Simulation summary

formula, space group, system, experimental value, method, remark, result
InAg3O2, R-3m, -, -, DFT-PBE, doubtful, average DOS within approximately ±0.2 eV of the Fermi level 0.083 states/eV per atom
Mg2HgZn2Te5, R3m, R3m order with 12% unlike pairs, -, DFT-PBEsol, doubtful: it includes the strain energy of another functional's geometry, formation energy -0.47 eV/atom
MnI2, C2/m, "+1.6% uniaxial strain along [010], other dimensions held", -, rev-vdW-DF2, doubtful, electron effective mass 1.46 m₀
CoFe, Imma, -, "Fe0.5Co0.5 (alloy): ordered moment 2.9 μB (for Fe, neutron diffraction)", DFT-PBE, -, average DOS within approximately ±0.4 eV of the Fermi level 1.172 states/eV per atom; spin polarisation in the vicinity of the Fermi level -48.05 %; maximum site-projected spin moment 2.613 μB; relative energy vs. R-3m ordering -5.971 meV per atom
Sr2HfTaO6, C2/m, -, -, MACE-MPA-0 (machine-learned potential), -, mean atomic volume 13.6 Å3/atom
Ag4MgGe, P-6m2, -, -, DFT-PBE, -, mean atomic volume 18.1 Å3/atom
hcp Cd, P6_3/mmc, -, -, DFT (LDA), -, average DOS within approximately ±0.2 eV of the Fermi level 0.208 states/eV per atom; free-carrier plasma energy averaged over all directions 8.265 eV; Drude ħω_p (ab-plane component) 7.907 eV; c-axis Drude plasma frequency 8.939 eV; directionally averaged resistivity–mean free path product 11.71 10⁻¹⁶ Ω m²; ρ0λ within the basal plane 12.37 10⁻¹⁶ Ω m²
PbHg2SeTe2, Imm2, -, -, DFT-PBEsol, -, electron effective mass 0.19 m₀
Fe2Co4InSi, R-3m, "+3% biaxial strain in the (0001) plane, other dimensions held", -, MACE-MPA-0 (machine-learned potential), -, strain energy 29.28 meV per atom; ⟨σ∥⟩ (tension positive) 11.76 GPa
KNaTa2O6, P4/mmm, "+2.4% biaxial strain in the (110) plane, other dimensions held", -, PBE0@PBE, -, theoretical min. direct gap 4.656 eV
Cs2FeCl4, I4/mmm, -, -, DFT-PBE, doubtful: it includes the strain energy of another functional's geometry, formation energy -1.45 eV/atom
AuInCr4S8, F-43m, no spin, -, DFT (LDA), -, theoretical Eg 0.62 eV